First-principles data

HSE06 gives orthorhombic Zr2Ta2CoIrSi4 [C222, No. 21] a magnetic moment per atom of 0.32 μB/atom. r2SCAN-L predicts that cubic CrC (chromium monocarbide) [Fm-3m, No. 225] has a magnetic moment per atom of 0.91 μB/atom.